At the HSE06 on r2SCAN geometries level, an H atom (neighbours In at 1.92 Å (which has 5 O), In at 2.25 Å (5 O); nearest O at 2.75 and 2.80 Å) at an O vacancy holding one H (charge -1; as H on metal; the missing O was bonded to 3 In and 1 Ga; nearest metals In at 2.1 Å, In at 2.3 Å, Ga at 2.4 Å, In at 2.6 Å and Ga at 3.7 Å) in InGaZnO4 in the amorphous phase (remark: such values missed their lab check, which had only other elements; a learned potential made the glass; metals trap two of the electrons, and in HSE06 such forms are almost never as stable as charge +1) shows a quadrupole coupling C_Q of ²H of 0.029 MHz and a field-gradient asymmetry η of 0.57.